Calculated properties

Formula; Space group; Case; Method; Lowest ω_opt(Γ) (< 0 if imaginary) [cm^-1]
ordered K2NaP0.5As0.5; P-6m2; at the lattice parameters of K4Na2PSb; GGA-PBEsol; 59.08